Computed values

LDA predicts that calcium dioxide (space group Immm) has an εs of 9.2.
r2SCAN+D3(BJ) predicts that RbLi2F3 (space group I4/mmm) (remark: without LO-TO splitting) has a highest Γ-point phonon frequency of 489 cm^-1.
HSE06 predicts that RaS2 (space group C2/c) (under biaxial strain of +1.6% in the (001) plane, other dimensions fixed) has a calculated Eg^dir of 2.907 eV, a strain energy per atom of 3.584 meV per atom and an average in-plane stress (tensile positive) of 1.085 GPa.
SG4 predicts that V2CO (space group I4_1/amd) (lattice parameters set to Ti2CO values) has a density of states N(E) averaged over approximately EF ± 0.2 eV of 0.948 states/eV per atom.
GGA-PBEsol gives 2H-copper(I) aluminate (space group P6_3/mmc) (under biaxial strain of +2% in the (11-20) plane) a strain energy per atom of 10.74 meV per atom and an average in-plane stress (tensile positive) of 8.927 GPa.
Experiment gives unstrained SnSe (Pnma) a band gap of 0.9 eV (approximate). HSE06 gives alpha-tin(II) selenide (ε_[100] = +0.8%, uniaxial) a calculated bandgap energy of 1.03 eV.
SCAN gives Sb2O2Se (space group I4/mmm) (remark: doubtful: the gap is so narrow that the bands may be inverted) a hole conductivity effective mass (directional harmonic mean) of 0.454 m_e.
HSE12 predicts that cupric molybdate-III (under biaxial strain of -1.5% in the (010) plane) (remark: not the ground state) has a magnetization M of 0.17 Bohr magnetons per atom.
SCAN+rVV10 predicts that Pd3Ga2 (space group I4/mmm) has a density of states N(E) averaged over approximately EF ± 0.2 eV of 0.309 states/eV per atom.
WC predicts that Mo3Ag (space group Pm-3n) has an atomic volume of 15.7 Å³ per atom.
BLYP predicts that FeCo3Al2 (space group P4/mmm) has a density of states N(E) averaged over approximately EF ± 0.4 eV of 0.529 states/eV per atom, a spin polarization near EF of -16.82 % and a maximum local spin moment of 2.758 μB.
PET-MAD-S 1.6+D3(BJ) (machine-learned potential) gives Cd5ZnSeS3Te2 (space group Cm) a bulk modulus K of 53 GPa.
HSE06 predicts that K2MnCl4Br2 (space group I4/mmm) has a magnetization M of 0.33 Bohr magnetons per atom.
GGA-PBEsol gives Rb3ScCl6 (space group R-3) (remark: doubtful) an electron band mass of 3.49 m_e.
WC gives Mg2AuAg (space group I-4m2) (remark: doubtful: it includes the strain energy of another functional's geometry) a relative total energy (Fm-3m phase taken as zero) of 45.73 meV per atom.
GGA-PBEsol predicts that Ta2TiCo9 (space group P-3m1) has a lowest Γ-point phonon frequency excluding acoustic modes (imaginary reported as negative) of 104.5 cm^-1.